Computed values

- LaBiSnS5 (space group Pbam): r2SCAN+rVV10 cell volume per atom 23 Å³ per atom
- Ti3NbP5 (space group P3m1): r2SCAN+rVV10 enthalpy of formation -1.1 eV/atom
- rhombohedral MnNb3Se8 (space group R3m): r2SCAN+rVV10 enthalpy of formation -0.9 eV/atom
- monoclinic Pd2TiO4 (space group P2/m): HSE06 enthalpy of formation -1.6 eV/atom
- BO (space group Pnnm), (120) surface: r2SCAN+rVV10 γ_surf 0.3 J/m^2
- triclinic Sb2SiS6 (space group P-1): r2SCAN+rVV10 enthalpy of formation -0.4 eV/atom
- monoclinic GeTa2O7 (space group P2/c): r2SCAN+rVV10 enthalpy of formation -2.7 eV/atom
- monoclinic CaMgRh2O5 (space group P21/m): r²SCAN magnetization M 0.0 μB per atom
- tetragonal Ti5Fe4Ru (space group P4/m): r²SCAN compression modulus 210 GPa
- hexagonal TiTaB4 (space group P6/mmm): r²SCAN rigidity modulus 250.8 GPa, elastic modulus 583 GPa
- PdC (space group P-3): r2SCAN+rVV10 enthalpy of formation 0.1 eV/atom
- K2BaSnTe4 (space group I-42m), (101) surface: r2SCAN+rVV10 γ_surf 0.4 J/m^2
- orthorhombic TaNbSi2N6 (space group Pbcn): r²SCAN cell volume per atom 12 Å³ per atom
- tetragonal HfNb3Fe3RuAl16 (space group P4mm): r²SCAN mass density 5.34 g/cm3, E_coh 4.71 eV/atom, density of states at the Fermi level 0.285 per eV per atom
- SrCd2O3 (space group Cmcm): r²SCAN mass density 5.93 g/cm3, energy relative to the most stable decomposition products 63 meV atom⁻¹, E_coh 3.85 eV/atom
- monoclinic BaNi2Fe2N4 (space group Pm): r²SCAN cell volume per atom 14 Å³ per atom